Simulation summary

We ran r²SCAN ΔSCF on r²SCAN+rVV10 geometries on a surface Rh atom (bonded to 9 Rh, and to C of the adsorbate; 0.1 Å above the adsorbate-free surface's top heavy atom; one of 2 alike) beside intact adsorbed Pt(MeCp)Me3 on bare Rh(111) (coverage 1.01 per nm²) (remark: its lab check passed, but had no case like this; partly dissociated, with a bond stretched by over 18%) and found that its E_B(Rh 3d5/2) (E_F = 0, calibrated to one experimental line) is 306.91 eV, its Rh 3d5/2 CLS relative to the substrate component is -0.31 eV, its initial-state Rh 3d5/2 chemical shift referenced to the substrate signal is -0.49 eV and its relaxation contribution to the Rh 3d5/2 chemical shift with respect to the substrate peak is 0.18 eV.
We ran rev-vdW-DF2 on the band of the symmetric C-H stretch of CH3 bonded to Si (3 modes per cell) at the reacting site after the step O-H* + SiMe3(NMe2) → O-SiMe3* + HNMe2 on GaAs(110) slab with a single H adsorbed on every top-layer As and a single OH on every top-layer Ga (1.4 nm² cell) (remark: not checked against measurements; the product may have lower forms) and found that its integrated IR absorption intensity per cell, polarised along the surface normal is 1.0 km/mol.
We ran B2GP-PLYP-D3(BJ)//ωB97X-D3(BJ) on the gas-phase dissociative ionization e⁻ + CoCp(chd) → Co(chd)⁺ + Cp + 2 e⁻ (chd: 1,3-cyclohexadiene) (remark: not checked against measurements) and found that its E_th (thermochemical, 0 K) is 11.08 eV.
We ran r²SCAN on an O atom (bonded to 1 In, 1 Ga and 2 Zn; to 2 In, 1 Ga and 1 Zn without the defect; 2.62 Å from the defect) at an O vacancy holding two H (charge 0; as two H on metals; the missing O was bonded to 2 In and 2 Zn; nearest metals In at 2.0 Å, Zn at 2.0 Å, Zn at 2.2 Å, In at 2.7 Å and Ga at 3.3 Å) in amorphous phase of InGaZnO₄ (3 K/ps quench) (remark: not checked against measurements; a learned potential made the glass; with the core hole its sign may differ) and found that its initial-state O 1s core-level shift (CLS) from the mean O binding energy in the defect-free film is -0.02 eV and its initial-state chemical shift of the O 1s XPS binding energy from the same atom's defect-free value is -0.18 eV.